When the RhSi (011) surface (Pnma) (outer planes as cut: Si2/Rh2/Rh2/Si2 at depths of 0.0/0.7/1.0/1.7 Å, axes: 5.6 × 3.1 × 6.4 Å) is calculated with RPBE//rev-vdW-DF2 (remark: not checked against measurements), the workfunction is 4.5 eV.
We ran RPBE on 1 ML pseudomorphic Ag/W(110) (remark: the clean slab's structure differs between functionals; the added element's arrangement is assumed) and found that its workfunction is 4.3 eV.
We ran DFT (PBEsol) on cleavage fracture on a (0001) plane decorated with Pd_Co substitutional defects in Co (P6₃/mmc) (4.78 Pd per nm² or 1 per 4 primitive cells of the plane, neutral cell, cut between atomic planes 1.98 Å apart, with Pd on the relaxed surface after cleaving) and found that its workfunction (of the face with Pd) is 5.2 eV.
When 1 ML pseudomorphic Mo/Ta(110) is calculated with r2SCAN+rVV10 (remark: the added element's arrangement is assumed), the workfunction is 4.5 eV.